Calculated properties

HSE06 hybrid DFT run on CaTbRuH6 in #216 (remark: without scattering by electrons; metallic, and in good metals electrons carry most of the heat; the lattice part leaves out scattering by electrons, so may be too high) finished: HSE06 lattice thermal conductivity in the a direction at 300 K from the phonon BTE = 5.36 W/(m·K), lattice thermal conductivity κ_b at 300 K from HSE06 BTE calculations = 5.36 W/(m·K), κ_L,c (300 K, BTE, HSE06) = 5.36 W/(m·K), κ_L,avg (300 K, isotopically pure, BTE, HSE06) = 5.42 W/(m·K), lattice contribution to the thermal conductivity at 300 K, maximum over all directions (Boltzmann transport, HSE06) = 5.36 W/(m·K)
Meep, on r2SCAN run on ScHf2Sb in #63 finished: wire-grid extinction ratio (ER) at λ = 365 nm = 30.9 dB, transmittance of the wire-grid polariser at a wavelength of 365 nm = 65 %
r2SCAN meta-GGA run on In2Ti2O7(331) in #227 finished: surface formation energy = 1.0 J/m²
HSE06 hybrid DFT run on Mg2SnGeP4 in I-4 finished: min[E_CB2(k) − E_CB1(k)] for k near the CBM (HSE06, up to 5 eV) = 0.10 eV
HSEsol run on Zn3Al2Te6 in #5 finished: total magnetic moment per atom = 0.0 μ_B/atom
r2SCAN meta-GGA run on Hf2MnCo5B2 in #127 finished: bulk modulus K = 215 GPa
r2SCAN meta-GGA run on Lu5Se4 in R-3m finished: total magnetic moment per atom = 0.0 μ_B/atom
r2SCAN+rVV10 run on Ga2Sn3Bi2 in #58 finished: bulk modulus K = 43 GPa
r2SCAN with the gap of HSE06, with independent particles run on BiSb3Te6 in R3m finished: Im(ñ) of the film at 193 nm = 1.25, optical constant n of the film at a wavelength of 193 nm = 1.31
r2SCAN meta-GGA run on MnTiSe4 in #164 finished: reflectance at a wavelength of 58.4 nm from time-dependent density functional theory = 10.6 %, reflectance at a wavelength of 30.4 nm from time-dependent density functional theory = 0.07 %, attenuation length at a wavelength of 58.4 nm from time-dependent DFT = 18.3 nm, attenuation length at a wavelength of 30.4 nm from time-dependent DFT = 56.2 nm
DFT (PBEsol) run on LiAcBi in #187 finished: max. atomic moment = 0.20 Bohr magnetons, magnetic polarization J = 0.10 T, magnitude of the spin polarisation P at the Fermi energy = 40 %
r2SCAN+rVV10 run on AlV3O9(100) in #15 finished: surface formation energy = 0.8 J/m²
r2SCAN+rVV10 run on SrWN3 in #14 finished: D_calc = 7.13 g/cc, energy relative to the most stable decomposition products = 94 meV atom⁻¹, atomization energy per atom = 5.78 eV/atom
r2SCAN+rVV10 run on AgGa2AsTe2 in I-4m2 finished: κ_L along the highest-κ direction at 300 K (r2SCAN, BTE) = 3.06 W/(m·K)
r2SCAN+DMFT at 600 K with J = 1.15 eV and a fixed double counting run on ZrMnIr in #74, j: 1.15, double counting: fixed, bands: r2scan, kelvin: 600 finished: relative resistivity variation (assumed scattering rate 1/τ → 0.1/τ) = 6 %, thermoelectric power factor S²σ of the paramagnetic phase at 600 K from DMFT = 0.0 μW/(cm K²), electronic thermal conductivity κ_e in the paramagnetic state at 600 K from DMFT = 11.9 W/(m·K)
anisotropic Eliashberg theory in r2SCAN run on Zr2Mo2C3 in #12 finished: anisotropic Eliashberg T_c (r2SCAN) = 2.0 K
anisotropic Eliashberg theory in r2SCAN run on BaZn in Pm-3m finished: anisotropic Eliashberg T_c (r2SCAN) = 1.2 K
r2SCAN+U run on NaCaMnTiSi2O8F in #14 finished: bulk modulus K = 114 GPa
time-dependent r2SCAN run on SrV4S8 in #160 finished: position of the main maximum of −Im(1/ε) in TD-DFT = 21.3 eV
r2SCAN meta-GGA run on W2Si in #162 finished: ΔH_f = 0.6 eV/atom
r2SCAN meta-GGA run on HfSiSe in P4/nmm, (001) surface finished: surface formation energy = 0.1 J/m²
r2SCAN+U run on Na2CuGaO4 in P2/m finished: D_calc = 4.73 g/cc, energy relative to the most stable decomposition products = 72 meV atom⁻¹
r2SCAN+U run on Mg2W3O8 in P63mc finished: total magnetic moment per atom = 0.0 μ_B/atom
r2SCAN meta-GGA run on LaIrAs in #109 finished: D_calc = 10.14 g/cc, energy relative to the most stable decomposition products = 52 meV atom⁻¹, atomization energy per atom = 5.80 eV/atom, DOS at the Fermi level = 0.52 per eV per atom
HSE06 hybrid DFT run on Hg2TeO5 in Pna21 finished: computed band-gap energy = 1.8 eV
HSEsol run on ZnBeTe2 in #115 finished: V/N = 25 A^3/atom
r2SCAN meta-GGA run on MnScGaS4 in #74, temperature: 300 (remark: without scattering by electrons or spins) finished: κ_L along the highest-κ direction at 300 K (r2SCAN, BTE) = 6.40 W/(m·K), direction-averaged phonon thermal conductivity of the isotopically pure crystal at 300 K from the Boltzmann transport equation with r2SCAN = 5.84 W/(m·K), BTE-calculated LTC along the a axis at 300 K using r2SCAN = 6.40 W/(m·K), lattice thermal conductivity along the b axis at 300 K (BTE, r2SCAN) = 5.66 W/(m·K), lattice thermal conductivity along [001] at 300 K obtained by solving the BTE with r2SCAN force constants = 5.43 W/(m·K)
r2SCAN meta-GGA run on Ba2LaAgF8 in #139 finished: ΔH_f = -3.8 eV/atom
r2SCAN meta-GGA run on Cu2InAlSe2S2(10-1) in #5 finished: surface formation energy = 0.8 J/m²
r2SCAN+rVV10 run on perovskite CaZrS3 in Pnma, (100) surface finished: surface formation energy = 0.8 J/m²
HSE06 hybrid DFT run on Ba2InTaO6 in Fm-3m finished: total magnetic moment per atom = 0.0 μ_B/atom
r2SCAN meta-GGA run on CaSc3AsSe3 in Pm-3m finished: V/N = 22 A^3/atom